We ran PBE on Sc2YAlO6 in R3 and found that its formation energy is -3.33 eV atom⁻¹.
When IrIn₃ in P4₂/mnm is calculated with SevenNet-0 (machine-learned potential), the formation energy is -0.19 eV atom⁻¹.
When Y₄Sc₂InBN₈ in Pm is calculated with r2SCAN (remark: doubtful: it includes the strain energy of another functional's geometry), the formation energy is -1.55 eV atom⁻¹.
We ran PET-OMat-S (machine-learned potential) on CdHg5Se6 in Pm and found that its formation energy is -0.26 eV atom⁻¹.
When EuSmCo₁₀ in Pmmm is calculated with PBE+U, the formation energy is 0.02 eV atom⁻¹.
When Al₂Sc₄InGaN₈ in Cmmm is calculated with SevenNet-0 (machine-learned potential), the formation energy is -1.21 eV atom⁻¹.
When Hf₃Ru₂ in P6₃/m is calculated with r2SCAN, the formation energy is -0.24 eV atom⁻¹.
We ran rSCAN on Pb₂ZrNbO₆ in P4/mmm (started as Pmmm) (remark: doubtful: it includes the strain energy of another functional's geometry) and found that its formation energy is -2.42 eV atom⁻¹.
When In2GeSiO7 in Cm is calculated with WC (remark: doubtful: it includes the strain energy of another functional's geometry), the formation energy is -1.91 eV atom⁻¹.
When Ba₂TiSnO₆ in P4/mmm is calculated with RPBE (remark: doubtful: it includes the strain energy of another functional's geometry), the formation energy is -2.41 eV atom⁻¹.
When SrCaF₄ in R3̄m is calculated with PBEsol, the formation energy is -3.95 eV atom⁻¹.
We ran PET-OMAD-S (machine-learned potential) on NbMoS₄ in P6̄m2 (remark: doubtful: it includes the strain energy of another functional's geometry) and found that its formation energy is -1.04 eV atom⁻¹.
We ran PBEsol on BaSrRu₂O₆ in Fm3̄m and found that its formation energy is -1.88 eV atom⁻¹.
When Mg₃SeTe₂ in C222 is calculated with r2SCAN, the formation energy is -1.07 eV atom⁻¹.
We ran LDA on PbZnO2 in P4mm (remark: doubtful: it includes the strain energy of another functional's geometry) and found that its formation energy is -1.23 eV atom⁻¹.
We ran PBEsol on La₂IrIn₈ in P4/mmm and found that its formation energy is -0.48 eV atom⁻¹.
When InScN₂ in P3m1 (P3m1 order with 38% unlike pairs) is calculated with PET-MAD-S 1.6 (machine-learned potential), the formation energy is -1.03 eV atom⁻¹.
We ran PBE on TlInBi2 in P4/mmm and found that its formation energy is 0.04 eV atom⁻¹.
When HfGe₂SiO₈ in Pmm2 is calculated with PBE (remark: doubtful: it includes the strain energy of another functional's geometry), the formation energy is -2.01 eV atom⁻¹.
We ran PET-OMAD-S (machine-learned potential) on luzonite-type Ga₃InN₄ and found that its formation energy is -0.42 eV atom⁻¹.
When Hf3ZrO8 in C2/c is calculated with LDA (remark: doubtful: it includes the strain energy of another functional's geometry), the formation energy is -3.92 eV atom⁻¹.
We ran r2SCAN+rVV10 on V2WTa2C5 in R-3m (remark: doubtful: it includes the strain energy of another functional's geometry) and found that its formation energy is -0.44 eV atom⁻¹.
When NaCu3OS in R3m is calculated with MACE-MPA-0 (machine-learned potential), the formation energy is -0.55 eV atom⁻¹.
When WNbSe2Te2 in P3m1 is calculated with rev-vdW-DF2, the formation energy is -0.41 eV atom⁻¹.
We ran r2SCAN on HfZrSiO6 in P3m1 and found that its formation energy is -3.07 eV atom⁻¹.
We ran PBEsol on Cr₃CN₂ in Immm and found that its formation energy is -0.32 eV atom⁻¹.
When In₂PSb in P4̄m2 is calculated with PBEsol, the formation energy is -0.09 eV atom⁻¹.
When Ag₂Ga₂SeTe₃ in Fmm2 is calculated with MACE-MPA-0 (machine-learned potential), the formation energy is -0.14 eV atom⁻¹.
When LiCaSn in P6₃/mmc is calculated with PBEsol, the formation energy is -0.45 eV atom⁻¹.
We ran PBE on YVN2Br2 in R3m (remark: doubtful: it includes the strain energy of another functional's geometry) and found that its formation energy is -1.29 eV atom⁻¹.
We ran PBEsol on CuAu-ordered GaAlN₂ and found that its formation energy is -1.06 eV atom⁻¹.
When Ta₃Ni₈Al in R3m is calculated with r2SCAN, the formation energy is -0.27 eV atom⁻¹.